Computed values

formula, symmetry, case, theory, remark, result
"(10-10) face of β-Si3N4, initially adsorbate-free, following HF uptake of 4.5 molecules/nm²", -, "removal of one surface atom as NH3(g), surface unit cell of 1.32 nm²", RPBE//r2SCAN+rVV10, "not checked against measurements; a rebuilt layer, which a real surface needn't reach; an upper bound", "removal energy (at the easiest site found, with any ligands taken from the surface) 5.61 eV"
alpha-quartz silica, -, "B–Sn complex (BSi–SnSi), charge 0, spin 1/2, about C1 symmetry, nucleus: Si with 4 O at 1.60 to 1.62 Å, 3.44 Å from the atom with the most spin", r2SCAN on HSE06 geometries, the isotropic part lacks core polarization, isotropic ²⁹Si hyperfine coupling a 1.71 MHz; axial ²⁹Si hyperfine coupling b (A∥ = a + 2b) -0.29 MHz
dissociation of adsorbed Ta(CH3)2Cl2 into Ta(CH3)2Cl* and Cl* on Al-terminated Al3Ta(110), -, -, harmonic transition-state theory on optB88-vdW//rev-vdW-DF2, the same calculation in rev-vdW-DF2 missed its lab check on barriers, "log10 of the forward rate constant in s⁻¹ (200 °C) 7.6; log10 of the forward rate constant in s⁻¹ (300 °C) 8.5; log10 of the forward rate constant in s⁻¹ (400 °C) 9.2; log10 of the backward rate constant in s⁻¹ (300 °C, per site at unit coverages) 9.8"
gas-phase reaction TiBr4 + HF → TiFBr3 + HBr, -, -, transition-state theory on PBE0-D3(BJ), not checked against measurements; the barrier from the reactants' complex may be much higher, log10 of the rate per molecule in s⁻¹ under 100 Pa of the co-reactant (200 °C) -0.1; log10 of the rate per molecule in s⁻¹ under 100 Pa of the co-reactant (300 °C) 0.6; log10 of the rate per molecule in s⁻¹ under 100 Pa of the co-reactant (400 °C) 1.1
2H-WS2, P63/mmc, Li on W's site, r2SCAN+rVV10 with HSE06 band edges, -, zero phonon line (hole capture at charge -2) 1.01 eV; relaxation energy (hole capture at charge -2) 0.04 eV; emission width at 300 K (hole capture at charge -2) 0.11 eV
[Ga(NH3)6]³⁺ complex in water, -, singlet with an octahedral ligand arrangement, ωB97M-V/SMD//B3LYP-D4 with no outer waters, -, intrinsic atomic orbital charge on Ga 1.25 e; mean intrinsic atomic orbital charge per ammonia ligand 0.29 e; intrinsic atomic orbital charge on the most positive H 0.352 e
gas-phase reaction Al(CH3CH(CH3)O)(CH3)2 + HOSiH2OSiH2OH → Al(OSiH2OSiH2OH)(CH3CH(CH3)O)(CH3) + CH4, -, path: direct proton transfer from the second OH; second reactant: a molecular model of a pair of neighbouring silanols; surface modeled: silica, PW6B95-D3(BJ)//ωB97X-D3(BJ), not checked against measurements, "transition-state enthalpy at 298 K (relative to the separated reactants, singlet path, step 1 of 2) -52.1 kJ/mol"
"single Si adatom on Si(111), with one H on each top Si atom", -, -, r2SCAN+rVV10, this method missed its lab check on barriers; it has partly or wholly broken a bond of the surface, hopping diffusion barrier in the easiest direction 1.226 eV
In2O3 (Ia-3) with Zr on 3.12% of the In sites (9.5×10²⁰ cm⁻³), -, "periodic array of neutral dopants, site beside 6 O, at the undoped r2SCAN lattice, site symmetry 2, no spin-orbit coupling", TASK on r2SCAN geometries, "the same calculation in HSE06 missed its lab check; another form is close in energy, and other methods may prefer it", Fermi level above the valence band edge 3.817 eV; rise of the absorption edge 1.162 eV; optical effective mass of the electrons 0.405 m_e; unscreened plasma energy 1.80 eV
gas-phase electron-impact dissociative ionization e + AlH2F → AlH2⁺ + F + 2e, -, -, CCSD(T)//ωB97X-D3(BJ), not checked against measurements, thermochemical threshold energy at 0 K 13.94 eV
monoclinic hafnium oxide, "P2_1/c, #14", "Sr replacing Hf (SrHf), total magnetic moment 1 μB for q = +1 and 0 μB for q = 0, metastable configuration at q = 0", HISS, such values missed their lab check, vertical emission energy if radiative (electron capture at charge +1) 3.91 eV
CCHCHCCO* fragmentation step giving CCHCHC* + CO* on an Rh(211) slab, -, -, harmonic transition-state theory on optB88-vdW//rev-vdW-DF2, the same calculation in rev-vdW-DF2 missed its lab check on barriers, "log10 of the forward rate constant in s⁻¹ (200 °C) 6.9; log10 of the forward rate constant in s⁻¹ (300 °C) 8.0; log10 of the forward rate constant in s⁻¹ (400 °C) 8.8; log10 of the backward rate constant in s⁻¹ (300 °C, per site at unit coverages) -0.9"
coincidence interface of Ru(0001) with Ta-terminated WC-type TaN(0001), -, "16:13 coincidence cell, rotation angle 13.9°, TaN strained by 2.2% and 2.2%", RPBE, not checked against measurements; an idealized interface, "work of cleaving inside the Ru, leaving its interfacial layer attached 4.08 J/m²"
"Pca2_1 Hf0.5Zr0.5O2:W with 12.5% W and 6.25% charge-compensating vacancies, both on the cation sublattice", -, "fully relaxed, one Zr14Hf12W4O64 SQS, uniform switching through the tetragonal P4_2/nmc structure", HSE06 on r2SCAN+rVV10 geometries, not checked against measurements; the polar phase is strongly distorted; the tetragonal structure is distorted, switching barrier 85.0 meV per formula unit
"distorted, bare (100) slab of cubic TaN", -, "Si atom (bonded to 3 C and Cl) of intact adsorbed SiMe3Cl, at a coverage of 0.65/nm²", r2SCAN ΔSCF on r2SCAN+rVV10 geometries, "not checked against measurements; the thin slab distorts; the surface is metastable, as it has a lower form; the slab is probably too thin, so it may be 0.4 eV off; at best metastable, as a reacted form is lower; the hole is probably overscreened in this small cell", "core-level Si 2p3/2 binding-energy shift (relative to Si bonded to 3 C and Cl in gaseous SiMe3Cl, after adding the adsorbate-free surface's work function) -1.12 eV; final-state (screening) part of the Si 2p3/2 shift (relative to Si bonded to 3 C and Cl in gaseous SiMe3Cl, after adding the adsorbate-free surface's work function) -2.25 eV"
gas-phase reaction SiH2Br2 → SiHBr2 + H, -, -, a collision-limit estimate on ωB97M(2)//PBE0-D3(BJ), not checked against measurements, log10 of an upper bound on the high-pressure rate constant in s⁻¹ (200 °C) -24.6; log10 of an upper bound on the high-pressure rate constant in s⁻¹ (300 °C) -17.3; log10 of an upper bound on the high-pressure rate constant in s⁻¹ (400 °C) -12.1
MFM capacitor of tetragonal (P4mm) KNbO3 (001) with its Ir-terminated IrAl(001) top and bottom electrodes shorted, -, "17 cation layers, NbO2-terminated, CsCl-type IrAl strained to match the film, abrupt interfaces, single domain", RPBE on r2SCAN+rVV10 geometries, "the same calculation in HSE06 missed its lab check; the electrode is strained by up to 6.1%; sensitive to the k-mesh; carriers spilled into the film in r2SCAN+rVV10, so barriers and fields reflect a pinned band edge, not the interface", electron barrier (interface that the polarization points away from) 0.06 eV; electron barrier (interface that the polarization points toward) -0.52 eV; hole barrier (interface that the polarization points away from) 1.58 eV; hole barrier (interface that the polarization points toward) 2.16 eV
surface reaction HCO_ads → CO_ads + H_ads on single-crystal Ru(0001), -, -, harmonic transition-state theory on rev-vdW-DF2, "this method missed its lab check on barriers; no saddle, as the path falls straight to the products", "log10 of the forward rate constant in s⁻¹ (200 °C) 13.0; log10 of the forward rate constant in s⁻¹ (300 °C) 13.1; log10 of the forward rate constant in s⁻¹ (400 °C) 13.1; log10 of the backward rate constant in s⁻¹ (300 °C, per site at unit coverages) 2.3"
diffusion of the Al vacancy along the metastable form of the coincidence interface of Al-terminated θ-CuAl2(001) with N-terminated WC-type TaN(0001), -, "3:15 coincidence cell, rotation angle 15°, TaN strained by 0.1% and -3.7%", RPBE, the same calculation in r2SCAN missed its lab check; an idealized interface; the clean interface may be only metastable; a lower structure may exist, "migration barrier (along [010]) 1.46 eV; migration barrier (along [-100]) 1.46 eV; migration barrier in the easiest direction minus the bulk's 0.94 eV; migration barrier in the easiest direction minus the bulk's, plus the segregation energy -0.40 eV"
the gas-phase dissociation AlBrI⁺ → AlI⁺ + Br, -, -, ωB97M-V//ωB97X-D3(BJ), not checked against measurements, dissociation energy at 0 K 3.67 eV
reaction of WCl5 with SiHCl3 to form W(SiCl3)Cl4 and HCl in the gas phase, -, -, PBE0-D3(BJ)//ωB97X-D3(BJ), not checked against measurements; strong spin-orbit coupling is left out, reaction enthalpy at 298 K 69.7 kJ/mol
electron-impact ion-pair formation from gas-phase CH2=CF giving CH2C⁺ and F⁻, -, parent molecule: 1-fluorovinyl radical, PBE0-D3(BJ)//ωB97X-D3(BJ), not checked against measurements, thermochemical threshold energy at 0 K 12.11 eV
a free-standing (010) film of 2 cation layers cut from polar orthorhombic (Pca21) ZrO2, -, "polar axis c, with 2 H2O taken up on each face per 27 Å² cell", LDA on r2SCAN+rVV10 geometries, not checked against measurements, energy relative to the bulk monoclinic (P21/c) phase and free H2O at 0 K -307.4 meV per cation; energy of the crystal that it was cut from relative to the bulk monoclinic (P21/c) phase 40.1 meV per cation
bare TiN(100), -, "reaction Ru(dmbd)(CO)3 → Ru(dmbd)(CO)2* + CO* (dissociative adsorption; dmbd = 2,3-dimethylbutadiene), 1.16 nm² cell", r2SCAN+rVV10, not checked against measurements, adsorption energy before reaction (negative if bound) -1.79 eV
amorphous InZnO_x (In/Zn = 5/1), -, "In atom (bonded to 4 O; 3.46 Å from the defect) at an O vacancy (charge 0; the missing O was bonded to 4 In; nearest metals In at 2.0 Å, In at 2.1 Å, In at 2.3 Å, In at 2.4 Å and In at 3.5 Å)", r2SCAN, not checked against measurements; a learned potential made the glass; it may ionize in a larger cell; with the core hole its sign may differ, initial-state In 1s binding-energy shift (relative to its element's mean in the defect-free film) 0.48 eV; initial-state In 1s binding-energy shift (relative to the same atom without the defect) 0.09 eV
O vacancy near the amorphous HfO2/amorphous In2O3 interface, -, "1.0 Å into the amorphous HfO2 from interface 1, total charge 0, reaction: the O vacancy + H2 → 2 H on its cations", r2SCAN, "one path at one site in one model; an end point may not be fully relaxed; may include a change elsewhere in the stack; more than one step, with one saddle converged; the path dips below its end; not checked against measurements", reverse barrier 1.30 eV
dissociation of adsorbed CO2 into CO* and O* on Si-terminated NbSi2(10-12), -, -, harmonic transition-state theory on optB88-vdW//rev-vdW-DF2, the same calculation in rev-vdW-DF2 missed its lab check on barriers, log10 of the reaction probability per collision from the gas (300 °C) -0.1
NiSi2(111) slab with Si termination and an adsorbed layer of Si atoms, -, 1.15 nm² surface supercell, rev-vdW-DF2, not checked against measurements, "mean formation energy per adsorbate (0.9 per nm², against SiH4(g) and H2(g)) -0.13 eV; mean formation energy per adsorbate (2.6 per nm², against SiH4(g) and H2(g)) -0.08 eV; mean formation energy per adsorbate (7.8 per nm², against SiH4(g) and H2(g)) -0.07 eV; mean formation energy per adsorbate (15.6 per nm², against SiH4(g) and H2(g)) -0.08 eV"
wurtzite AlN with In on 41.7% of the cation sites, -, "stress-free, one quasi-random Al28In20N48 cell, uniform polarization reversal through the layered hexagonal structure", r2SCAN+rVV10, -, volume per cation site (at the transition state) 23.67 Å³; c/a ratio (at the transition state) 1.316; theoretical band gap (at the transition state) 1.7 eV
CHC(CH)OH* fragmentation step giving CHCOH* + CH* on an Ni(111) slab, -, -, harmonic transition-state theory on RPBE//rev-vdW-DF2, "the barrier may be too low, as DFT didn't follow the whole path", "log10 of the forward rate constant in s⁻¹ (200 °C) 4.0; log10 of the forward rate constant in s⁻¹ (300 °C) 5.6; log10 of the forward rate constant in s⁻¹ (400 °C) 6.6; log10 of the backward rate constant in s⁻¹ (300 °C, per site at unit coverages) 4.1"
the gas-phase reaction [PbF2]2 → 2 PbF2, -, -, a collision-limit estimate on r2SCAN-D4//PBE0-D3(BJ), not checked against measurements, log10 of an upper bound on the high-pressure rate constant in s⁻¹ (200 °C) -1.5; log10 of an upper bound on the high-pressure rate constant in s⁻¹ (300 °C) 1.9; log10 of an upper bound on the high-pressure rate constant in s⁻¹ (400 °C) 4.3
reaction of Si(NH2)3(CH2SiH3) with H2O in water to give SiH3(CH3) and Si(OH)(NH2)3, -, "solutes in molecular (undissociated) form, 1 M in pure water, implicit solvation only", DLPNO-CCSD(T)/CBS//B3LYP-D4 plus ωB97M-V/SMD solvation, checked against only a few measurements, Gibbs energy of reaction at 25 °C -101.1 kJ/mol